[r2SCAN meta-GGA] 4H-silicon carbide, C antisite on the Si site paired with F substituting for C, 4H polytype, charge -1, Cs symmetry, local vibrational mode: the only one, mostly of atoms other than the defect's C and F, in a phonon gap (remark: its lab check passed, but had no case like this): harmonic frequency ω = 720 cm-1, harmonic LVM frequency (defect carbon as ¹³C instead of ¹²C) = 719 cm-1
[DFT (PBEsol)] Ru(0001) with no preadsorbed species, band of the Mo-Cl stretch of Cl bonded to Mo and Ru (one mode per cell) at the reacting site after the step MoOCl4 → MoOCl3* + Cl*, A_cell = 1.0 nm² (remark: such values missed their lab check in r2SCAN+rVV10; the product may have lower forms): harmonic frequency ω = 328 cm-1
[DFT (PBEsol)] H-terminated Si(110) (apart from the reaction site), band of the bend of SiH bonded to three Si (4 modes per cell) at the reacting site after the step SiH3Cl(g) → SiH3* + Cl* (at two bonded surface atoms (bare Si and bare Si)), A_cell = 1.3 nm² (remark: the product may have lower forms): intensity-weighted mean harmonic frequency = 597 cm-1
[DFT (PBEsol)] hydroxylated monoclinic HfO2(-111) with terminal and bridging OH densities of 2.3 and 2.3 nm⁻² respectively, band of the bend of OH bonded to two Hf (the lower in wavenumber of 2 such; one mode per cell) at the reacting site before the step O-H* + ZnEt2 → O-ZnEt* + C2H6, A_cell = 1.3 nm² (remark: such values missed their lab check in r2SCAN+rVV10): harmonic frequency ω = 1022 cm-1
[r²SCAN+rVV10] β-Si3N4(0001) functionalized with NH2 at 6.0/nm² and NH at 6.0/nm², band of the rock of CH2 bonded to C and Si (mixed with the rock of CH3 bonded to C; the higher in wavenumber of 2 such; one mode per cell) at the reacting site after the step N-H* + Si(nPr)Cl3 → N-Si(nPr)Cl2* + HCl, A_cell = 1.5 nm² (remark: such values missed their lab check in r2SCAN+rVV10; the product may have lower forms): harmonic frequency ω = 813 cm-1
[HSE06 at r²SCAN's lattice] wurtzite GaN (space group P63mc), In on Ga's site next to interstitial H, charge +1, Cs symmetry, local vibrational mode: the 3rd highest of 6, a bend or wag of H across its bond to N: harmonic frequency ω = 899 cm-1
[r²SCAN+rVV10] (NH2 + H)/AlN(10-10) at full coverage (one NH2 atop each surface Al, one H atop each surface N), band of the wag of NH2 bonded to Al and Hf (mixed with the twist of NH2 bonded to Al and Hf; one mode per cell) at the reacting site after the step N-H* + HfCl4 → N-HfCl3* + HCl, A_cell = 0.9 nm² (remark: noisy force constants; the product may have lower forms): harmonic frequency ω = 879 cm-1
[r²SCAN+rVV10] H-covered Ge(001)-2×1, with its top layer of Si, band of the bend of SiH bonded to two Ge (the higher in wavenumber of 2 such; one mode per cell) at the reacting site after the step H* + H* → H2(g) (with both atoms from the first of two neighbouring top atoms that aren't dimerised (SiH-H and SiH-H); each site atom also has an outer H), A_cell = 2.6 nm² (remark: the product may have lower forms): harmonic frequency ω = 642 cm-1, ν̃_harm with H replaced by ²H = 484 cm-1
[r²SCAN+rVV10] alpha-cristobalite SiO2 (101) surface carrying 4.9 × 10¹⁴ single silanols/cm², band of the torsion of OH bonded to Si (2 modes per cell) at the reacting site before the step Hf-O-H* + ZrCl4 → Hf-O-ZrCl3* + HCl (earlier: HfCl4 binds at O-H and loses Cl as HCl, then H2O replaces the grafted group's Cl with OH, releasing HCl (three times)), A_cell = 1.6 nm² (remark: such values missed their lab check in r2SCAN+rVV10): intensity-weighted mean harmonic frequency = 828 cm-1
[r²SCAN+rVV10] fluorinated α-Al2O3(0001), with 15.3 bridging F per nm², band of the antisymmetric Al-F stretch of F bonded to two Al (mixed with the skeletal bend at Al bonded to three F and three O; the higher in wavenumber of 2 such; one mode per cell), A_cell = 1.4 nm² (remark: such values missed their lab check in r2SCAN+rVV10): harmonic frequency ω = 584 cm-1